First-principles data

| Compound | Symmetry | Method | Energy of formation [eV/atom] |
|---|---|---|---|
| Mn-Fe-Al compound MnFe₅Al₆ | Cmmm | DFT (r2SCAN) | -0.3 |
| Ni-Rh-Pt compound Ni₃RhPt₂ | P2/m | DFT (r2SCAN) | -0.1 |